1. ordered Rb0.5Na0.5HO in Pm, No. 6, -1% strain applied along the [001] axis: HSE06@PBE calculated smallest direct gap 4.351 eV
2. La2YAlO6 in P3m1, No. 156: PBE0 calculated smallest direct gap 5.196 eV
3. NaLaZr2O6 in P4/mmm, No. 123: PBEsol calculated smallest direct gap 3.273 eV
4. ordered MoS0.5Se1.5, 2D slab, uniaxial strain εxx = +1%, x ∥ shortest lattice vector: HSE06 calculated smallest direct gap 1.958 eV
5. GaS, 2D slab: PBE0 calculated smallest direct gap 3.958 eV
6. ordered GaSe0.5S0.5 in P3m1, No. 156: HSE06@PBE calculated smallest direct gap 1.750 eV
7. ordered Zr0.5Hf0.5O2 in I-4m2, No. 119: GW (G₀W₀@PBE) calculated smallest direct gap 6.148 eV
8. GeSi5C6 in P3m1, No. 156, using the SnSi5C6 cell parameters: HSE06 calculated smallest direct gap 4.088 eV